First-principles data

Calculations on the gas-phase dissociative electron attachment e⁻ + V(O)Me → VMe⁻ + O with r2SCAN-D4//ωB97X-D3(BJ) (remark: not checked against measurements) yield an E$_{th}$ (thermochemical, 0 K) of 6.12 eV.
Calculations on dissociative electron attachment to gas-phase ReOF$_{3}$ yielding F⁻ and ReOF$_{2}$ with B2GP-PLYP-D3(BJ)//ωB97X-D3(BJ) (remark: not checked against measurements) yield an E$_{th}$ (thermochemical, 0 K) of 0.68 eV.
Calculations on dissociative electron attachment to gas-phase GeF$_{2}$Cl yielding Cl⁻ and GeF$_{2}$ with B2GP-PLYP-D3(BJ)//ωB97X-D3(BJ) (remark: not checked against measurements) yield an E$_{th}$ (thermochemical, 0 K) of -1.91 eV.
Calculations on ion-pair production in the gas phase (e + TeO(OH)$_{2}$ → Te(OH)$_{2}$⁺ + O⁻ + e) with PBE0-D3(BJ)//ωB97X-D3(BJ) (remark: not checked against measurements) yield an E$_{th}$ (thermochemical, 0 K) of 10.97 eV.
With ωB97M-V//ωB97X-D3(BJ), we obtain for dissociative electron attachment to gas-phase CH$_{2}$SH yielding H⁻ and HSCH (parent molecule: sulfanylmethyl radical) (remark: not checked against measurements) an E$_{th}$ (thermochemical, 0 K) of 2.95 eV.
Calculations on the gas-phase ion-pair formation e⁻ + Al(SiMe3)Cl2 → AlCl2⁻ + SiMe3⁺ + e⁻ with B2GP-PLYP-D3(BJ)//ωB97X-D3(BJ) (remark: not checked against measurements) yield an E$_{th}$ (thermochemical, 0 K) of 6.99 eV.
Calculations on the gas-phase dissociative electron attachment e⁻ + BrF2 → BrF + F⁻ with ωB97M-V//ωB97X-D3(BJ) (remark: not checked against measurements) yield an E$_{th}$ (thermochemical, 0 K) of -2.07 eV.
Calculations on the gas-phase dissociative electron attachment e⁻ + ZnEtI → ZnEt⁻ + I with PBE0-D3(BJ)//ωB97X-D3(BJ) (remark: not checked against measurements) yield an E$_{th}$ (thermochemical, 0 K) of 2.72 eV.
With ωB97M-V//ωB97X-D3(BJ), we obtain for the gas-phase dissociative ionization e⁻ + ZnMe2(NMe3) → ZnMe2 + NMe3⁺ + 2 e⁻ (remark: not checked against measurements) an E$_{th}$ (thermochemical, 0 K) of 8.12 eV.
Calculations on the reaction CrS(g) + e⁻ → Cr⁺(g) + S⁻(g) + e⁻ with CCSD(T)//ωB97X-D3(BJ) (remark: not checked against measurements) yield an E$_{th}$ (thermochemical, 0 K) of 7.92 eV.
With CCSD(T)//ωB97X-D3(BJ), we obtain for the gas-phase ion-pair formation e⁻ + SiF(NMe2) → Si(NMe2)⁺ + F⁻ + e⁻ (remark: not checked against measurements) an E$_{th}$ (thermochemical, 0 K) of 9.38 eV.
Calculations on the gas-phase dissociative electron attachment e⁻ + TaBr2 → TaBr⁻ + Br with B2GP-PLYP-D3(BJ)//ωB97X-D3(BJ) (remark: not checked against measurements; includes a large, rough spin-orbit shift; a ground state's spin is unsure) yield an E$_{th}$ (thermochemical, 0 K) of 3.24 eV.
With PBE0-D3(BJ)//ωB97X-D3(BJ), we obtain for the gas-phase dissociative electron attachment e⁻ + MoO2MeCl → MoO2Me + Cl⁻ (remark: not checked against measurements) an E$_{th}$ (thermochemical, 0 K) of 0.99 eV.
With ωB97M-V//ωB97X-D3(BJ), we obtain for the gas-phase dissociative ionization e⁻ + AlMe2(NEt2) → AlMe2 + NEt2⁺ (rearranged) + 2 e⁻ (remark: not checked against measurements) an E$_{th}$ (thermochemical, 0 K) of 9.19 eV.
Calculations on the gas-phase electron-impact dissociative ionization CFClBrI + e⁻ → I⁺ + CFClBr + 2e⁻ with ωB97M-V//ωB97X-D3(BJ) yield an E$_{th}$ (thermochemical, 0 K) of 12.14 eV.
With ωB97M-V//ωB97X-D3(BJ), we obtain for dissociative electron ionisation of isolated V(NH$_{2}$) (products: V, NH$_{2}$⁺, 2 e⁻) (remark: not checked against measurements; a ground state's spin is unsure) an E$_{th}$ (thermochemical, 0 K) of 14.44 eV.
Calculations on the gas-phase dissociative ionization e⁻ + Ta(NtBu)F → TaF + NtBu⁺ (rearranged) + 2 e⁻ with B2GP-PLYP-D3(BJ)//ωB97X-D3(BJ) (remark: not checked against measurements; spin-contaminated) yield an E$_{th}$ (thermochemical, 0 K) of 12.24 eV.
Calculations on the gas-phase dissociative ionization e⁻ + Al(acac)3 → Al(acac)2⁺ + acac + 2 e⁻ (acac: acetylacetonato) with B2GP-PLYP-D3(BJ)//ωB97X-D3(BJ) (remark: not checked against measurements) yield an E$_{th}$ (thermochemical, 0 K) of 9.14 eV.
With ωB97M-V//ωB97X-D3(BJ), we obtain for gas-phase dissociative electron capture by CF$_{3}$CH$_{2}$OH producing the rearrangement ion [CF$_{3}$CHOH]⁻ and a free H atom (parent molecule: 2,2,2-trifluoroethanol) (remark: not checked against measurements) an E$_{th}$ (thermochemical, 0 K) of 1.71 eV.
With PBE0-D3(BJ)//ωB97X-D3(BJ), we obtain for the gas-phase dissociative electron attachment e⁻ + SiMe3Br → SiMe2Br⁻ + CH3 (remark: not checked against measurements) an E$_{th}$ (thermochemical, 0 K) of 2.27 eV.
Calculations on the gas-phase dissociative ionization e⁻ + NEtMe → CH3NCHCH3⁺ + H + 2 e⁻ (parent molecule: ethylmethylaminyl radical) with r2SCAN-D4//ωB97X-D3(BJ) (remark: not checked against measurements) yield an E$_{th}$ (thermochemical, 0 K) of 9.83 eV.
Calculations on the gas-phase dissociative electron attachment e⁻ + SiMeF2 → SiMeF + F⁻ with ωB97M-V//ωB97X-D3(BJ) (remark: not checked against measurements) yield an E$_{th}$ (thermochemical, 0 K) of 1.68 eV.
Calculations on the gas-phase dissociative electron attachment e⁻ + SiCl2(NCMe) → SiCl(NCMe) + Cl⁻ (NCMe: acetonitrile) with PBE0-D3(BJ)//ωB97X-D3(BJ) (remark: not checked against measurements) yield an E$_{th}$ (thermochemical, 0 K) of 0.43 eV.
Calculations on the gas-phase ion-pair formation e⁻ + WO2(OMe) → WO2⁻ + OCH3⁺ (rearranged) + e⁻ with B2GP-PLYP-D3(BJ)//ωB97X-D3(BJ) (remark: not checked against measurements; spin-contaminated) yield an E$_{th}$ (thermochemical, 0 K) of 10.19 eV.
With B2GP-PLYP-D3(BJ)//ωB97X-D3(BJ), we obtain for the gas-phase ion-pair formation e⁻ + Ga(MeCp) → Ga⁺ + MeCp⁻ + e⁻ (remark: not checked against measurements) an E$_{th}$ (thermochemical, 0 K) of 7.93 eV.
Calculations on gas-phase dissociative attachment (e + SnCl$_{2}$(NH$_{2}$)$_{2}$ → NH$_{2}$⁻ + SnCl$_{2}$(NH$_{2}$)) with r2SCAN-D4//ωB97X-D3(BJ) (remark: not checked against measurements) yield an E$_{th}$ (thermochemical, 0 K) of 2.21 eV.
With CCSD(T)//ωB97X-D3(BJ), we obtain for dissociative electron ionisation of isolated CO(OH)$_{2}$ (products: HOCO, OH⁺, 2 e⁻) (parent molecule: carbonic acid) an E$_{th}$ (thermochemical, 0 K) of 17.70 eV.
Calculations on the gas-phase dissociative electron attachment e⁻ + AlClBr2 → AlBr2 + Cl⁻ with ωB97M-V//ωB97X-D3(BJ) (remark: not checked against measurements) yield an E$_{th}$ (thermochemical, 0 K) of 1.35 eV.
Calculations on the gas-phase electron-impact dissociative ionization NbCl$_{4}$(NCO) + e⁻ → Cl⁺ + NbCl$_{3}$(NCO) + 2e⁻ with B2GP-PLYP-D3(BJ)//ωB97X-D3(BJ) (remark: not checked against measurements) yield an E$_{th}$ (thermochemical, 0 K) of 16.02 eV.
Calculations on ion-pair production in the gas phase (e + CF$_{3}$I → CF$_{3}$⁺ + I⁻ + e) with B2GP-PLYP-D3(BJ)//ωB97X-D3(BJ) (remark: not checked against measurements) yield an E$_{th}$ (thermochemical, 0 K) of 8.32 eV.
Calculations on the gas-phase ion-pair formation e⁻ + TiF3Cl → TiF2Cl⁺ + F⁻ + e⁻ with CCSD(T)//ωB97X-D3(BJ) (remark: not checked against measurements; some of this molecule's thresholds have a large triples correction) yield an E$_{th}$ (thermochemical, 0 K) of 11.56 eV.
With ωB97M-V//ωB97X-D3(BJ), we obtain for the gas-phase dissociative electron attachment e⁻ + GeMe(CF3) → Ge(CF3) + CH3⁻ (remark: not checked against measurements) an E$_{th}$ (thermochemical, 0 K) of 2.78 eV.